According to hybrid DFT (HSE06), substitutional arsenic on the oxygen site (AsO) in c-In2O3 (N↑ − N↓ equivalent to 0 μB at q = +5 and 1 μB at q = +4, higher-lying local minimum at q = +5) (remark: it has rearranged away from the named sites; one charge is never the lowest (negative U); an unsure charge correction) has a mass-weighted atomic displacement between the relaxed +5 and +4 charge states of 8.35 amu^½ Å and a maximum displacement of any atom between the q = +5 and q = +4 geometries of 1.16 Å.
According to DD-r²SCAN, silver in an interstitial position (Ag_i) in sapphire (Al2O3) (N↑ − N↓ equivalent to 1 μB at q = 0 and 0 μB at q = -1, higher-lying local minimum at q = 0) (remark: one charge is never the lowest (negative U)) has a mass-weighted atomic displacement between the relaxed 0 and -1 charge states of 4.38 amu^½ Å and a maximum displacement of any atom between the q = 0 and q = -1 geometries of 0.60 Å.
At the DFT (r2SCAN) level, substitutional antimony on the hafnium site (SbHf) in zircon-type HfO4Si (total magnetic moment 1 μB for q = -2 and 0 μB for q = -3) (remark: one charge is never the lowest (negative U)) shows a mass-weighted atomic displacement between the relaxed -2 and -3 charge states of 10.25 amu^½ Å and a maximum displacement of any atom between the q = -2 and q = -3 geometries of 1.39 Å.
At the hybrid DFT (HSE06) level, hydrogen in an interstitial position complexed with oxygen in an interstitial position (H_i–O_i) in zinc-blende GeSi (chemically ordered alloy, total spin moment of 1 μ_B in the 0 charge state and 0 μ_B in the -1 charge state) (remark: one charge is never the lowest (negative U)) shows a mass-weighted atomic displacement between the relaxed 0 and -1 charge states of 3.67 amu^½ Å and a maximum displacement of any atom between the q = 0 and q = -1 geometries of 0.34 Å.